Simulation summary

| Formula | Space group | Method | Shear modulus [GPa] | Young's modulus [GPa] |
|---|---|---|---|---|
| trigonal Cu2PbS4Si | P3221 | DFT (r2SCAN) | 27 | 70 |